Computed values

Crystal & Symmetry & System & Method & Substitution energy E$_{sub}$ [eV] \\
\hline
Nb3In & Pm-3n & Mn substituting for In, 1 in 8 & PET-OMat-S (machine-learned potential) & -0.1 \\